DFT results

Compound; Space group; Functional; Height of the lowest empty d state above the conduction band bottom from one-shot GW on top of HSE06 [eV]
Sr₂CuF₆; Cmce, orthorhombic; spin-polarised G0W0 from HSE06; 0.00
Ca2VO4; Pbam; spin-polarised G0W0 from HSE06; 0.00